Computed values

| Compound | Case | Method | Remark | Common logarithm of the fraction of sites occupied by the intact molecule at equilibrium at 250 °C, disregarding reactions |
|---|---|---|---|---|
| amorphous SiO2 with 4.1 OH per nm², carrying the product of Ru(chd)(CO)3 → Ru(chd)(CO)2* + CO | H2 adsorbed, 1.45 nm² cell, gas at 10 Pa | transition-state theory on rev-vdW-DF2//r2SCAN+rVV10 | not checked against measurements; one patch of a glass that a learned potential made; the precursor's own reaction is doubtful; the slab has a lower form | -7.7 |